{"compound": "AlK2CsAs2", "space_group": "Ibam", "method": "r2SCAN+rVV10 shifted to the HSE06 gap", "calculated excess of the optical onset over the energy gap [eV]": 0.38, "direct optical absorption onset E_onset at 10 μm⁻¹ [eV]": 2.16, "direct optical absorption coefficient α at λ = 589 nm [per μm]": 8.6, "ideal PCE at 0.5 μm absorber thickness (direct transitions only) [%]": 21.9}
{"compound": "SrZn2AlSn", "space_group": "I4mm", "method": "DFT-r2SCAN", "imaginary part of the interband dielectric function at 0.5 eV": 17, "imaginary part of the interband dielectric function at 0.75 eV": 35, "imaginary part of the interband dielectric function at 1 eV": 20, "imaginary part of the interband dielectric function at 1.25 eV": 21, "imaginary part of the interband dielectric function at 1.5 eV": 21, "imaginary part of the interband dielectric function at 2 eV": 24}
{"compound": "Sn4Cu2Pt", "space_group": "R-3m", "method": "DFT-r2SCAN", "enthalpy of formation [eV/atom]": -0.14}
{"compound": "Zn3AgSr", "space_group": "Cmcm", "method": "DFT-r2SCAN", "spectral width of the indefinite-permittivity range [eV]": 0.00, "absorptive part ε2 of the interband dielectric function averaged from 800 to 2500 nm": 48}